When Mg2Ga2PN5 (space group Pc) is calculated with r2SCAN+rVV10, the average volume per atom is 11.0 Å^3/atom.
We ran r²SCAN on Ba2SrSeO6 (space group Fm-3m) and found that its average volume per atom is 14.7 Å^3/atom.
We ran r2SCAN+rVV10 on HgCd$_3$Te$_4$ (mercury cadmium telluride) (space group No. 121) and found that its average volume per atom is 34.7 Å^3/atom.
When MgNi$_2$H$_3$ (magnesium nickel hydride) (space group No. 139) is calculated with r²SCAN, the H$_2$ removal energy averaged over the entire H$_2$ content is 0.47 eV per molecule and the total mass fraction releasable as H$_2$ is 2.09 %.
When the (001) face of NaCdAs (sodium cadmium arsenide) (space group No. 129) is calculated with r²SCAN, the IP is 2.84 eV.
We ran r2SCAN+rVV10 on the (110) surface of Ba2Sb (space group I4/mmm) (remark: perhaps lowered by a distortion) and found that its surface energy γ is 0.44 J m⁻².
When FeAlSb (iron aluminum antimonide) (space group No. 46) is calculated with r2SCAN+rVV10, the formation energy is -0.04 eV atom⁻¹.
We ran r²SCAN on intermetallic Co$_2$Rh$_4$Be$_3$Al$_2$ (space group No. 166) and found that its bulk elastic modulus is 194 GPa.